## NbCuAl intermetallic in Imma, no. 74
MACE-MPA-0 (machine-learned potential) results
remark: without LO-TO splitting
highest-frequency Γ mode without LO–TO splitting: 447 cm-1

## Ti6Ga2C (titanium gallium carbide) in Fm-3m, no. 225
PET-OMat-S (machine-learned potential) results
enthalpy of formation: -0.48 eV atom⁻¹

## Hf2TaRu intermetallic in P4/mmm, no. 123
MACE-MPA-0 (machine-learned potential) results
bulk modulus B: 173 GPa

## SnGe12Pb3 in Pm
r2SCAN meta-GGA results
electronic density of states near the Fermi level (within about 0.4 eV): 0.086 states/eV per atom

## gadolinium(III) fluoride (GdF3) in P6_3/mmc, no. 194
mBEEF results
calculated electronic band gap: 5.21 eV
expt.: GdF3 (Pnma): band gap = 11.0 eV (film)

## Ba2AgPd3Al4 intermetallic in P-4m2, no. 115
r2SCAN meta-GGA results
mass density: 6.114 g/cm³
mean nearest-neighbor separation: 2.775 Å
lattice constant a: 4.529 Å
length of lattice vector c: 10.72 Å
average nearest-neighbor distance at the 18-coordinate Ba site: 3.554 Å

## PNO in Cc, no. 9
GLLB-SC results
calculated electronic band gap: 8.45 eV

## AgSn2Sb3 (silver tin antimonide) in Cm, no. 8
DFT (PBEsol) results
electronic density of states near the Fermi level (within about 0.4 eV): 0.281 states/eV per atom